{"compound": "YPd2P2", "space_group": "P4/nmm, #129", "method": "r2SCAN", "reflectance (450 nm) [%]": 47, "reflectance (550 nm) [%]": 47, "reflectance (633 nm) [%]": 45, "reflectance (650 nm) [%]": 47}
{"compound": "KYGeSe3", "space_group": "P2_1/m, #11", "method": "HSE06", "calculated least direct gap [eV]": 1.58, "calculated band gap with spin-orbit coupling [eV]": 1.48}
{"compound": "TlPb2BrF4", "space_group": "P4/mmm, #123", "method": "r2SCAN shifted to the HSE06 gap + SOC", "refractive index at 589 nm (across c)": 2.10, "refractive index at 589 nm (along c)": 2.03}
{"compound": "PbTiO3", "space_group": "P2_1/m, #11", "method": "r2SCAN+rVV10", "electron mass (along b) [m_e]": 1.1, "electron mass (along a) [m_e]": 1.4, "electron mass (normal to the ab plane) [m_e]": 20}
{"compound": "NiAu2F8", "space_group": "C2", "method": "HSE06", "calculated least direct gap [eV]": 3.99, "calculated band gap with spin-orbit coupling [eV]": 3.72}
{"compound": "In2Sn2S3", "space_group": "C2/c, #15", "method": "r2SCAN+rVV10", "field gradient Vzz (In) [×10²¹ V/m²]": -10.4, "field gradient's asymmetry (In)": 0.54, "quadrupole coupling size (In) [MHz]": 194, "highest NQR line (In) [MHz]": 31.5, "field gradient Vzz (Sn) [×10²¹ V/m²]": 13.3, "field gradient's asymmetry (Sn)": 0.90}
{"compound": "Y3Ru2Zn3", "space_group": "Cmcm, #63", "method": "r2SCAN", "absorption of a small sphere in water (400 to 700 nm) [μm²/μm³]": 16, "absorption of a small sphere in water (700 to 1350 nm) [μm²/μm³]": 4.9}
{"compound": "C10H10CuN2O6P2", "space_group": "P-1, #2", "method": "HSE06", "sizes of the largest moments within atomic spheres (Cu) [μB]": 0.75}